{"compound": "HfZrO4 (HZO)", "space_group": "No. 4", "system": "-3.6% biaxial strain in the (001) plane", "method": "PBEsol", "elastic strain energy [meV atom⁻¹]": 40.64, "avg. in-plane stress (+ = tension) [GPa]": -15.48}
{"compound": "B2 cesium chloride", "system": "+1.5% biaxial strain in the (001) plane, other dimensions held", "method": "PBE", "elastic strain energy [meV atom⁻¹]": 1.870, "avg. in-plane stress (+ = tension) [GPa]": 0.530}
{"compound": "double perovskite strontium copper tungstate", "system": "+3% uniaxial strain along [100], other dimensions held", "method": "SevenNet-0 (machine-learned potential)", "elastic strain energy [meV atom⁻¹]": 6.849, "uniaxial stress σ (positive in tension) [GPa]": 5.474}
{"compound": "w-boron nitride", "system": "+0.8% biaxial strain in the (10-10) plane", "method": "non-SCC DFTB (tight binding)", "elastic strain energy [meV atom⁻¹]": 1.784, "avg. in-plane stress (+ = tension) [GPa]": 5.496}
{"compound": "HfZr2Cr", "space_group": "Pmmm", "system": "-2% biaxial strain in the (010) plane", "method": "MACE-MPA-0 (machine-learned potential)", "elastic strain energy [meV atom⁻¹]": 6.712, "avg. in-plane stress (+ = tension) [GPa]": -2.597}
{"compound": "SbNbO4", "space_group": "Pna21", "system": "-0.5% biaxial strain in the (001) plane", "method": "PBEsol", "elastic strain energy [meV atom⁻¹]": 0.370, "avg. in-plane stress (+ = tension) [GPa]": -0.804}
{"compound": "Al2As3In4N3", "space_group": "No. 25", "system": "-2% biaxial strain in the (001) plane", "method": "PBEsol", "remark": "doubtful", "elastic strain energy [meV atom⁻¹]": 4.383}
{"compound": "BiFe2SbO6", "space_group": "Cm", "system": "+1% biaxial strain in the (100) plane", "method": "SevenNet-0 (machine-learned potential)", "elastic strain energy [meV atom⁻¹]": 1.020, "avg. in-plane stress (+ = tension) [GPa]": 1.128}
{"compound": "Ge2O8SiSn", "space_group": "No. 47", "system": "+1.5% biaxial strain in the (001) plane, other dimensions held", "method": "MACE-MPA-0 (machine-learned potential)", "elastic strain energy [meV atom⁻¹]": 8.673, "avg. in-plane stress (+ = tension) [GPa]": 8.914}
{"compound": "Cd6Te5Se", "space_group": "P31m", "system": "+2.4% biaxial strain in the (0001) plane, other dimensions held", "method": "bond-order (force field)", "elastic strain energy [meV atom⁻¹]": 10.52, "avg. in-plane stress (+ = tension) [GPa]": 2.021}
{"compound": "B-α cesium tin iodide", "system": "+0.8% uniaxial strain along [001]", "method": "r2SCAN", "elastic strain energy [meV atom⁻¹]": 0.386, "uniaxial stress σ (positive in tension) [GPa]": 0.311}
{"compound": "O8Ti3Zr", "space_group": "No. 21", "system": "-1.5% biaxial strain in the (010) plane", "method": "GFN1-xTB (tight binding)", "elastic strain energy [meV atom⁻¹]": 3.074, "avg. in-plane stress (+ = tension) [GPa]": -2.999}
{"compound": "ZnSiN2 (zinc silicon nitride)", "space_group": "No. 156", "system": "+1.2% biaxial strain in the (0001) plane", "method": "PBE", "elastic strain energy [meV atom⁻¹]": 3.484, "avg. in-plane stress (+ = tension) [GPa]": 4.372}
{"compound": "GeSi", "space_group": "No. 38", "system": "+1.2% biaxial strain in the (100) plane", "method": "Tersoff (force field)", "elastic strain energy [meV atom⁻¹]": 3.579, "avg. in-plane stress (+ = tension) [GPa]": 2.199}
{"compound": "CuNbO3", "space_group": "No. 167", "system": "-3.6% uniaxial strain along [1-100]", "method": "PET-OMat-S (machine-learned potential)", "elastic strain energy [meV atom⁻¹]": 7.438, "uniaxial stress σ (positive in tension) [GPa]": -5.332}
{"compound": "CN4Si2", "space_group": "No. 41", "system": "-1.2% biaxial strain in the (001) plane", "method": "MACE-MPA-0+D3(BJ) (machine-learned potential)", "elastic strain energy [meV atom⁻¹]": 4.932, "avg. in-plane stress (+ = tension) [GPa]": -4.837}
{"compound": "stannite CdCu2SiTe4", "system": "+0.8% uniaxial strain along [110]", "method": "PET-OMAD-S (machine-learned potential)", "elastic strain energy [meV atom⁻¹]": 0.285, "uniaxial stress σ (positive in tension) [GPa]": 0.425}
{"compound": "In2TeSe", "system": "sheet, +2% uniaxial strain in its plane, at right angles to a shortest lattice vector, other dimensions held", "method": "r2SCAN", "elastic strain energy [meV atom⁻¹]": 2.409, "2D uniaxial stress σ (positive in tension) [N/m]": 0.997}
{"compound": "ilmenite-type sodium niobate", "space_group": "No. 148", "system": "-2% uniaxial strain along [11-20]", "method": "PET-OMat-S (machine-learned potential)", "elastic strain energy [meV atom⁻¹]": 2.244, "uniaxial stress σ (positive in tension) [GPa]": -2.600}
{"compound": "GeSnS2Se2", "system": "sheet, +2.4% biaxial strain in its plane", "method": "r2SCAN", "elastic strain energy [meV atom⁻¹]": 12.45, "mean in-plane stress (σxx + σyy)/2 (negative in compression) [N/m]": 2.161}
{"compound": "ZB indium phosphide", "system": "-1% uniaxial strain along [110]", "method": "r2SCAN+D3(BJ)", "elastic strain energy [meV atom⁻¹]": 0.788, "uniaxial stress σ (positive in tension) [GPa]": -0.956}
{"compound": "Ba2O6ScTa", "space_group": "No. 25", "system": "-3% biaxial strain in the (010) plane, other dimensions held", "method": "MACE-MPA-0 (machine-learned potential)", "elastic strain energy [meV atom⁻¹]": 30.85, "avg. in-plane stress (+ = tension) [GPa]": -12.72}
{"compound": "PtS4Zr", "space_group": "No. 10", "system": "+1% uniaxial strain along [001]", "method": "PBE+D3(BJ)", "elastic strain energy [meV atom⁻¹]": 0.511, "uniaxial stress σ (positive in tension) [GPa]": 0.822}
{"compound": "NbSe6Te2W3", "space_group": "No. 6", "system": "-0.8% uniaxial strain along [010]", "method": "PBE+D3(BJ)", "elastic strain energy [meV atom⁻¹]": 0.777, "uniaxial stress σ (positive in tension) [GPa]": -1.345}
{"compound": "Bi5SbTe6", "space_group": "P3m1", "system": "+0.75% biaxial strain in the (0001) plane", "method": "PBE+D3(BJ)", "elastic strain energy [meV atom⁻¹]": 0.682, "avg. in-plane stress (+ = tension) [GPa]": 0.462}
{"compound": "GaAlN2", "space_group": "P3m1", "system": "+1% biaxial strain in the (10-10) plane", "method": "PBEsol", "elastic strain energy [meV atom⁻¹]": 2.584, "avg. in-plane stress (+ = tension) [GPa]": 3.852}
{"compound": "O5SnW", "space_group": "No. 38", "system": "-2% biaxial strain in the (010) plane", "method": "PBEsol", "elastic strain energy [meV atom⁻¹]": 15.12, "avg. in-plane stress (+ = tension) [GPa]": -8.896}
{"compound": "MoS3Se5W3", "space_group": "No. 156", "system": "-3% uniaxial strain along [11-20], other dimensions held", "method": "PBE+D3(BJ)", "elastic strain energy [meV atom⁻¹]": 12.68, "uniaxial stress σ (positive in tension) [GPa]": -7.341}
{"compound": "OsSb2 (osmium diantimonide)", "space_group": "No. 58", "system": "+2% uniaxial strain along [100]", "method": "PBEsol", "elastic strain energy [meV atom⁻¹]": 5.557, "uniaxial stress σ (positive in tension) [GPa]": 4.199}
{"compound": "InS (indium monosulfide)", "system": "2D slab, +0.8% uniaxial strain in its plane, at right angles to a shortest lattice vector", "method": "PBEsol", "elastic strain energy [meV atom⁻¹]": 0.330, "2D uniaxial stress σ (positive in tension) [N/m]": 0.458}
{"compound": "AsBInP", "space_group": "No. 156", "system": "-1.6% biaxial strain in the (10-10) plane", "method": "PET-OMAD-S (machine-learned potential)", "elastic strain energy [meV atom⁻¹]": 5.781, "avg. in-plane stress (+ = tension) [GPa]": -3.028}
{"compound": "BaFeCoAs2", "space_group": "I-4m2", "system": "-1% biaxial strain in the (001) plane", "method": "PET-OMat-S (machine-learned potential)", "elastic strain energy [meV atom⁻¹]": 0.768, "avg. in-plane stress (+ = tension) [GPa]": -0.605}